[DFT-r2SCAN] Ga DB backed by three As atoms near the In0.5Ga0.5As(110)/Al2O3 interface, 1.2 Å into the In0.5Ga0.5As from interface 1, the upper (110) face of In0.5Ga0.5As against Al2O3, total charge +1, reaction: Ga-H + H on an anion → bare Ga + H2 (remark: one path at one site in one model; an end point may not be fully relaxed; the products have a lower arrangement; not checked against measurements): final-state energy relative to the isolated neutral dangling bond, gas-phase H2 and a hole at the In0.5Ga0.5As VBM = -0.37 eV